Computed values

cubic NiCr₂Se₄ (#227) | RPBE (remark: doubtful) | net spin moment 0.63 μB/atom
(112̄0) trigonal Al₂NP surface (#156), 5.2 Å thick | DFT-PBE | theoretical band gap 1.43 eV
Cs2Te3 (Cmc21) | DFT-PBE | a-axis lattice constant 8.638 Å | b lattice parameter 12.56 Å | c-axis length 8.738 Å | density ρ 4.545 g/cc | nearest-neighbor distance averaged over all atoms 3.251 Å | avg. NN distance (Te) 2.834 Å
(001) monoclinic NiNbO₄ surface (#13), 5.0 Å thick | DFT (r2SCAN) | conduction band minimum below the vacuum level 6.47 eV
TaWSi₄, (010) thin film, thickness ≈ 8 Å, indexed as {001} in the underlying tetragonal cell, Al substituted for the outermost Si | DFT-PBEsol | nearest-neighbor distance averaged over all atoms 2.622 Å | thickness t measured between outermost atomic centres 6.686 Å | first-neighbor distance from a substitutional site to the film's host atoms 2.662 Å
3R-molybdenum(IV) selenide, isolated sheet, 1-layer slab | r²SCAN+D3(BJ) | CBM effective mass 0.50 m_0
cubic sodium tetrathioarsenate (#217), Sn-for-As substitution, 1/4 substitution | DFT-PBEsol | a-axis lattice constant 7.010 Å | mean dopant–neighbour distance over the 4 closest atoms 2.396 Å | ΔV/V (per-atom volumes) 0.683 %
(010) orthorhombic TaTiSi₂ surface (#65), 11.4 Å thick | DFT-PBE | nearest-neighbor distance averaged over all atoms 2.588 Å | film thickness (nucleus to nucleus) 9.124 Å | shortest interatomic distance 2.559 Å
(100) orthorhombic lanthanum ditelluride surface (#28), 6.8 Å thick | DFT-PBEsol | nearest-neighbor distance averaged over all atoms 3.137 Å | film thickness (nucleus to nucleus) 4.525 Å | shortest interatomic distance 3.087 Å
Janus SnSSe (P3m1), sheet, 3 layers | HSE06@PBE | theoretical smallest direct gap 1.682 eV
(001) cubic cobalt metal surface (#227), 4.3 Å thick | DFT-PBE | near-Fermi-level density of states (DOS, window half-width ≈ 0.2 eV) 1.326 states/eV per atom | spin polarisation near the Fermi level -76.51 % | maximum atom-resolved spin moment 1.847 μ_B
rock-salt TaC (Fm-3m), (001) surface, 9.0 Å film | RPBE | surface energy σ 1.37 J/m^2 [expt.: TaC (phase not stated): mean surface energy 1.29 J/m² (1373 K)]